First-principles data

According to HSE06 on r²SCAN+rVV10 geometries, a free-standing ZrO2 slab (parent phase: polar orthorhombic Pca21, orientation: (001), cation layers: 2) (27 Å² surface cell, each face with 2 O replaced at 2 F per O, polar along [001], faces identified by polarization as cut) (remark: not checked against measurements; the film left that phase as it relaxed, and what it became depends on the search; the k-mesh can miss a band edge) has an ionization energy I at the face with positive polarization charge of 8.77 eV, an ionization energy of the negative polar surface of 8.77 eV, a P+ surface electron affinity of 2.85 eV, a P− surface electron affinity of 2.85 eV and a calculated energy gap (counting any surface states) of 5.92 eV.

At the one-shot HSE06 on r²SCAN+rVV10 orbitals and geometries level, an unsupported (001) nanosheet comprising 5 cationic layers of t-HfO2 (P42/nmc) (indexing cell: 3.6 × 3.6 × 5.2 Å, adsorbates: none) (remark: not checked against measurements; it may have no barrier to the lower form; only metastable; the k-mesh can miss a band edge) shows an ionisation energy I (mean of top and bottom faces) of 8.46 eV, an average electron affinity (EA) of the top and bottom surfaces of 2.99 eV and a calculated energy gap (counting any surface states) of 5.48 eV.

According to r²SCAN+rVV10, a free-standing Hf0.5Zr0.5O2 slab (parent phase: polar orthorhombic Pca21, orientation: (101), cation layers: 8) (polarization along c, alternating Hf and Zr planes, 2 F⁻ adsorbed on the positive surface and as many O replaced by F on the negative surface per 37 Å² cell) (remark: not checked against measurements; it may have no barrier to the lower form; only metastable; the k-mesh can miss a band edge) has an ionization energy I at the face with positive polarization charge of 5.95 eV, an ionization energy of the negative polar surface of 7.10 eV, a P+ surface electron affinity of 2.18 eV, a P− surface electron affinity of 3.33 eV and a calculated energy gap (counting any surface states) of 3.77 eV.

At the r²SCAN+rVV10 level, a freestanding (100)-oriented brookite (Pbca) TiO2 film 10 cation layers thick (indexing cell: 9.2 × 5.4 × 5.1 Å, adsorbates: none) (remark: not checked against measurements; the k-mesh can miss a band edge) shows an ionisation energy I (mean of top and bottom faces) of 8.02 eV, an average electron affinity (EA) of the top and bottom surfaces of 5.33 eV and a calculated energy gap (counting any surface states) of 2.69 eV.

At the r²SCAN+rVV10 level, a freestanding (01-12)-oriented α-Al2O3 (corundum structure, R-3c) film 8 cation layers thick (hkl in the 4.8 × 4.8 × 13.0 Å cell setting, O → 2 F substitution at a coverage of 1 per 24 Å² on each surface) (remark: the same calculation in HSE06 missed its lab check; the k-mesh can miss a band edge) shows an ionization energy from the bulk VBM averaged over both surfaces of 9.93 eV.

According to HSE06 on r²SCAN+rVV10 geometries, a freestanding (100)-oriented film of rocksalt ZnO (Fm-3m, 4 cation layers thick) (clean surface) (remark: this method missed its lab check; the k-mesh can miss a band edge) has an ionization energy from the bulk VBM averaged over both surfaces of 5.94 eV.

According to r²SCAN+rVV10, a free-standing (100) film of 6 cation layers cut from rutile (P42/mnm) SnO2 (2×1 cell, with 2 HCl taken up on each face per 30 Å² cell) (remark: not checked against measurements; sensitive to the arrangement of H; the k-mesh can miss a band edge) has an ionisation energy I (mean of top and bottom faces) of 7.35 eV, an average electron affinity (EA) of the top and bottom surfaces of 6.15 eV and a calculated energy gap (counting any surface states) of 1.20 eV.

According to r²SCAN+rVV10, a free-standing (110) film of 10 cation layers cut from rock salt (Fm-3m) MgO (2×2 cell, with 3 H2O taken up on each face per 50 Å² cell) (remark: not checked against measurements; sensitive to the arrangement of H; the k-mesh can miss a band edge) has an IE (higher-E_vac face) of 5.51 eV, an IE (lower-E_vac face) of 5.37 eV, an electron affinity (E_vac − E_C), higher-E_vac face of 1.33 eV, an electron affinity χ at the face with the lower vacuum level of 1.18 eV and a calculated energy gap (counting any surface states) of 4.19 eV.